Simulation summary

Li$_{3}$AlGeO$_{5}$ (Pna2$_{1}$)
functional: r2SCAN meta-GGA
electron mass parallel to the c-axis: 0.49 m_0
electron effective mass m$_{e}$* along the a direction: 0.52 m_0
effective electron mass in the b direction: 0.54 m_0

KCaCo$_{2}$Cl$_{8}$ (P$\bar{1}$)
functional: r²SCAN+U+rVV10
conduction-band effective mass at 18° from [01$\bar{1}$]: 8.3 m_0
conduction-band effective mass at 18° from [111]: 13 m_0
electron m* at 15° relative to the a axis: 23 m_0

CsNd2CuS4 (Cmcm)
functional: r²SCAN+rVV10
electron effective mass m$_{e}$* along the a direction: 0.31 m_0
effective electron mass in the b direction: 0.95 m_0
electron mass parallel to the c-axis: 1.8 m_0

Tl$_{3}$O(OH) (C2/m)
functional: r²SCAN+rVV10
effective electron mass in the b direction: 0.33 m_0
electron m* at 11° relative to the a–b plane normal: 2.1 m_0
electron m* at 11° relative to the a axis: 4.0 m_0

C$_{16}$H$_{22}$STi (P$\bar{1}$)
functional: r²SCAN+rVV10
conduction-band effective mass at 29° from [10$\bar{1}$]: 8.6 m_0
conduction-band effective mass at 19° from [111]: 38 m_0

CsCrBr$_{3}$ (C2/c)
functional: r²SCAN+U+rVV10
effective electron mass in the b direction: 2.0 m_0
electron effective mass m$_{e}$* along the a direction: 4.4 m_0

SrZnNiF$_{6}$ (P$\bar{3}$1c)
functional: r²SCAN+U
ab-plane effective electron mass: 2.2 m_0
electron mass parallel to the c-axis: 2.4 m_0

TlZrPS5 (P-1)
functional: r²SCAN+rVV10
conduction-band effective mass at 4° to the b direction: 0.53 m_0
conduction-band effective mass at 14° from [10$\bar{1}$]: 4.5 m_0
m$_{e}$* (21° from a*): 7.9 m_0

C$_{4}$H$_{7}$GaO$_{8}$ (Ibam)
functional: r²SCAN+rVV10
effective electron mass in the b direction: 4.4 m_0
electron mass parallel to the c-axis: 6.2 m_0
electron effective mass m$_{e}$* along the a direction: 8.4 m_0

CoGaCrO$_{4}$ (P4$_{1}$22)
functional: r²SCAN+U
ab-plane effective electron mass: 1.3 m_0
electron mass parallel to the c-axis: 5.9 m_0

Na$_{2}$PaPo$_{3}$ (C2/m)
functional: r²SCAN+rVV10
m$_{e}$* (⊥ bc): 12 m_0
electron mass parallel to the c-axis: 15 m_0
effective electron mass in the b direction: 18 m_0

KBa$_{2}$LaF$_{8}$ (I$\bar{4}$m2)
functional: r2SCAN meta-GGA
ab-plane effective electron mass: 18 m_0
electron mass parallel to the c-axis: 43 m_0